Computed values

* fluorine incorporated in place of oxygen in the amorphous InGaZnO4 network, first coordination shell of the O site before defect formation: Zn 1.97 Å, Ga 2.01 Å, In 2.11 Å, In 2.54 Å: HSE06 (relaxed in HSE06) (remark: a learned potential made the glass; not checked against measurements; one site in one model) Fermi level, counted upwards from the conduction band minimum, at which the ion takes two electrons and parts into a neutral O vacancy and a distant ion (charge +1) 0.46 eV
* chlorine substituting for oxygen in amorphous indium gallium zinc oxide (In:Ga:Zn = 1:4:1), O site originally coordinated by three Ga at 1.85, 1.90 and 2.13 Å and one Zn at 2.20 Å: DD-PBE0 (remark: a learned potential made the glass; not checked against measurements; one site in one model) Fermi level, counted upwards from the conduction band minimum, at which the ion takes two electrons and parts into a neutral O vacancy and a distant ion (charge +1) -0.43 eV
* fluorine incorporated in place of oxygen in the amorphous Ga2O3 network, 3-fold O site, pre-defect bonds to Ga of 1.85/1.85/1.96 Å: HISS (remark: a learned potential made the glass; not checked against measurements; one site in one model) Fermi level, counted upwards from the conduction band minimum, at which the ion takes two electrons and parts into a neutral O vacancy and a distant ion (charge +1) -0.37 eV
* F_O defect in a-In-Zn-O (In/Zn = 1/1), oxygen position formerly bound to three zinc atoms at 1.93, 1.95 and 2.18 Å and one indium atom at 2.05 Å: HSE06 (relaxed in HSE06) (remark: a learned potential made the glass; not checked against measurements; one site in one model) Fermi level, counted upwards from the conduction band minimum, at which the ion takes two electrons and parts into a neutral O vacancy and a distant ion (charge +1) 0.45 eV
* chlorine substituting for oxygen in amorphous indium gallium zinc oxide (In:Ga:Zn = 1:3:6), where the host O had bonds of 1.83 Å to Ga, 2.04 Å to Zn and 2.13 Å to In: DFT (r2SCAN) (remark: a learned potential made the glass; not checked against measurements; one site in one model) Fermi level, counted upwards from the conduction band minimum, at which the ion takes two electrons and parts into a neutral O vacancy and a distant ion (charge +1) 0.75 eV
* F_O defect in a-Ga-Zn-O (Ga/Zn = 1/1), average over sites: DFT (r2SCAN) (remark: a learned potential made the glass; not checked against measurements) Fermi level, counted upwards from the conduction band minimum, at which the ion takes two electrons and parts into a neutral O vacancy and a distant ion (charge +1) 0.31 eV
* F on O's site in amorphous In-Zn oxide (In:Zn = 2:1), at an O site originally bonded to In at 2.09 Å, In at 2.09 Å, In at 2.12 Å: HISS (remark: a learned potential made the glass; not checked against measurements; one site in one model) Fermi level, counted upwards from the conduction band minimum, at which the ion takes two electrons and parts into a neutral O vacancy and a distant ion (charge +1) 0.66 eV
* F on O's site in amorphous In-Ga-Zn oxide (In:Ga:Zn = 2:1:1), at an O site originally bonded to In at 2.10 Å, In at 2.17 Å, In at 2.19 Å, In at 2.38 Å: HISS (remark: a learned potential made the glass; not checked against measurements; one site in one model) Fermi level, counted upwards from the conduction band minimum, at which the ion takes two electrons and parts into a neutral O vacancy and a distant ion (charge +1) 0.27 eV
* fluorine substituting for oxygen in amorphous indium gallium zinc oxide (In:Ga:Zn = 1:2:1), where the host O had bonds of 1.85 Å to Ga, 1.94 Å to Zn and 2.27 Å to In: HSE06 (relaxed in HSE06) (remark: a learned potential made the glass; not checked against measurements; one site in one model) Fermi level, counted upwards from the conduction band minimum, at which the ion takes two electrons and parts into a neutral O vacancy and a distant ion (charge +1) 0.41 eV
* F on O's site in amorphous In-Ga oxide (In:Ga = 1:2), at an O site originally bonded to Ga at 1.89 Å, Ga at 2.10 Å, In at 2.21 Å, In at 2.24 Å: DD-PBE0 (remark: a learned potential made the glass; not checked against measurements; one site in one model; may include the glass's own relaxation) Fermi level, counted upwards from the conduction band minimum, at which the ion takes two electrons and parts into a neutral O vacancy and a distant ion (charge +1) 0.10 eV